C segregated to the coincidence interface between Rh(111) and N-terminated wurtzite AlN(000-1), solute at the most open of the Rh sites, 0.75 nm² of interface per solute, matching 4:3 surface unit cells, rotated 30°, AlN at -0.1% and -0.1% strain by r2SCAN (remark: not checked against measurements; an idealized interface, with no sites tried inside the AlN; the solute relaxes over 1 Å off that site) => segregation energy from interstitial solution in bulk rhodium (negative when the solute is bound) -0.01 eV
H at the coincidence interface of Rh(111) with N-terminated WC-type TaN(0001), one solute atom per 1.00 nm², matched at 16:13 surface cells, rotated by 13.9°, TaN strained by 1.5% and 1.5% by r2SCAN (remark: not checked against measurements; an idealized interface, with no sites tried inside the TaN) => ΔE_seg for the lowest-energy segregation site, bulk Rh interstitial reference (negative = attractive) -0.19 eV
N at the coincidence interface between Rh(111) and N-terminated TiN(111), solute coverage 1 atom per 1.00 nm², 16:13 coincidence cell, 13.9° rotation, TiN strained -0.4% and -0.4% by r2SCAN (remark: not checked against measurements; an idealized interface, with no sites tried inside the TiN) => ΔE_seg for the lowest-energy segregation site, bulk Rh interstitial reference (negative = attractive) -0.44 eV
nitrogen at the Σ9 (114)[1-10] symmetric tilt grain boundary in fcc rhodium, solute in its most stable interstitial site, area per solute 1.23 nm² by r2SCAN (remark: this method missed its lab check) => segregation energy from interstitial solution in bulk rhodium (negative when the solute is bound) -1.25 eV
carbon at the coherent heterophase boundary joining the (111) plane of rhodium to the (0001) plane of ruthenium, Γ = 1/0.75 atoms/nm², 1:1 interface supercell, twisted by 0°, Ru lattice strained -0.6% and -0.6% by RPBE (remark: not checked against measurements; an idealized interface, with no sites tried inside the Ru) => ΔE_seg for the lowest-energy segregation site, bulk Rh interstitial reference (negative = attractive) -0.08 eV